Computed values

- P2Se in P2_1/m: r²SCAN+rVV10 E above hull 38 meV per atom, cohesive energy 3.28 eV atom⁻¹, ρ 3.67 g/cm^3
- MgTiN2 in R-3m, (11-26) slab, N termination above MgTi: r2SCAN isotropic surface stress f (tensile positive) -0.1 N/m
- Cr2GeS4 in Fd-3m, (111) slab, a half-occupied layer of Cr termination above Ge: r2SCAN isotropic surface stress f (tensile positive) 1.1 N/m
- M'-yttrium tantalate, N substituting for O (NO), 4g site at (0.27, 0.44, 0.99): r²SCAN with HSE06 band edges (remark: further charges may be stable) 0–0 transition energy for electron capture starting from charge state 0 3.74 eV, lattice relaxation energy for electron capture by the 0 charge state 1.20 eV, avg. phonon energy (e⁻ capture at q = 0) 59 meV, lower-bound Huang-Rhys factor for capture of an electron by the defect with charge 0 20.5, classical CC-diagram barrier to nonradiative electron trapping by a defect of charge 0 1.34 eV, emission maximum assuming radiative electron capture by a center of charge 0 2.54 eV
- ilmenite-type CuVO3 in R-3: r2SCAN heat of formation -1.92 eV atom⁻¹
- SrMg2NiF8 in Cmmm, (010) slab, F termination above F and SrMg2NiF4, from the bulk band edges: r²SCAN+U CBM depth below vacuum 2.59 eV
- Ni0.25Fe0.75WO4 in P2/c, random substitutional alloy: r²SCAN+U average Ni–O nearest-neighbor distance 2.08 angstrom, average Fe–O nearest-neighbor distance 2.12 angstrom
- Sr3Ge2B6O16 in P-1, Al on Ge's site: r²SCAN with HSE06 band edges (remark: further charges may be stable) emission FWHM at 300 K for electron capture in charge state 0 0.87 eV